{"compound": "Bi at the fcc Cu Σ17(410)[001] symmetric tilt grain boundary", "system": "one segregated atom for every 0.79 nm² of boundary", "method": "DFT (r2SCAN)", "remark": "not checked against measurements", "free-surface segregation energy from a substitutional site in bulk Cu (negative if bound) (solute at its most stable site on either fracture surface) [eV]": -3.30}